Computed values

Crystal; Symmetry; Functional; Result
LaNb2Ru2; I4/mmm; r2SCAN; "mean Bader charge on lanthanum atoms 1.42 e; mean Bader charge on niobium atoms 0.86 e; mean Bader charge on ruthenium atoms -1.57 e"
SrRhCuSb2; P4/nmm; r2SCAN; "mean Bader charge on strontium atoms 1.42 e; mean Bader charge on rhodium atoms -0.88 e; mean Bader charge on copper atoms -0.09 e; mean Bader charge on antimony atoms -0.23 e"
Sc6PtZn3; P21/m; r2SCAN; "mean Bader charge on scandium atoms 1.34 e; mean Bader charge on platinum atoms -2.70 e; mean Bader charge on zinc atoms -1.78 e"
FrGdO2; P63/mmc, no. 194; r2SCAN; "mean Bader charge on francium atoms 0.79 e; mean Bader charge on gadolinium atoms 2.10 e; mean Bader charge on oxygen atoms -1.44 e"
NaCa2Al2(PO4)2(OH)F4·2H2O; P21/m; r2SCAN; "mean Bader charge on sodium atoms 0.90 e; mean Bader charge on calcium atoms 1.69 e; mean Bader charge on aluminum atoms 2.62 e; mean Bader charge on hydrogen atoms 0.65 e; mean Bader charge on phosphorus atoms 3.88 e; mean Bader charge on oxygen atoms -1.55 e"
PrPdGa; Pnma, no. 62; r2SCAN; "mean Bader charge on praseodymium atoms 1.45 e; mean Bader charge on palladium atoms -1.20 e; mean Bader charge on gallium atoms -0.25 e"
LaPd2In; P63/mmc; r2SCAN; "mean Bader charge on lanthanum atoms 1.55 e; mean Bader charge on palladium atoms -0.89 e; mean Bader charge on indium atoms 0.24 e"
Cs2AgRuCl6; Fm-3m, no. 225; r2SCAN+rVV10; "mean Bader charge on cesium atoms 0.87 e; mean Bader charge on silver atoms 0.71 e; mean Bader charge on ruthenium atoms 1.20 e; mean Bader charge on chlorine atoms -0.61 e"
Mg4MnB10; P6/mmm, no. 191; r2SCAN; "mean Bader charge on magnesium atoms 1.67 e; mean Bader charge on manganese atoms 1.07 e; mean Bader charge on boron atoms -0.78 e"
TbNiIn2; Cmcm; r2SCAN; "mean Bader charge on terbium atoms 1.48 e; mean Bader charge on nickel atoms -0.86 e; mean Bader charge on indium atoms -0.31 e"
La2ScAu3Ga4; P-4m2, no. 115; r2SCAN; "mean Bader charge on lanthanum atoms 1.58 e; mean Bader charge on scandium atoms 1.49 e; mean Bader charge on gold atoms -1.36 e; mean Bader charge on gallium atoms -0.14 e"
Zn3Ta2O8; C2/c; r2SCAN; "mean Bader charge on zinc atoms 1.37 e; mean Bader charge on tantalum atoms 3.02 e; mean Bader charge on oxygen atoms -1.27 e"